{"compound": "Pd5Si", "space_group": "Cmcm, orthorhombic", "system": "neutral Si-site vacancy (V_{Si}), 36-atom cell", "method": "HSEsol", "density of states within about 0.4 eV of the Fermi energy [states/eV per atom]": 0.491}
{"compound": "NbFeS5", "space_group": "P21/m, monoclinic", "system": "freestanding sheet, 1 layer", "method": "rVV10", "work function Φ [eV]": 4.97}
{"compound": "Y2CI2", "space_group": "R-3m, rhombohedral", "method": "HSE06+D3", "volume [A^3/atom]": 27.2}
{"compound": "Ag5Al2", "space_group": "R-3m, rhombohedral", "system": "(10-11)-oriented surface, 5.0 Å film", "method": "r2SCAN meta-GGA", "remark": "doubtful: the cells may differ in a second way, such as a distortion that only some of them made, so their differences needn't come from the stated change", "surface energy σ [J/m^2]": 0.96}